Calculated properties

compound; case; method; ⟨r(Co–N_ring)⟩ [Å]; average cobalt–hydroxide bond distance [Å]; ⟨r(Co–OH2)⟩ [Å]; number of H-bonds donated to outer-shell waters; number of H-bonds accepted by the solute from the outer waters
[Co(C₃H₄N₂)₂(OH)(H₂O)₂]⁺ in aqueous solution; "trigonal bipyramidal, quartet, ligand bound by 2 ring N, protonated at ring N ×2; ligand, in any protonation state: imidazole"; B3LYP-D4/C-PCM with 12 explicit outer waters; 2.042; 1.964; 2.229; 5; 3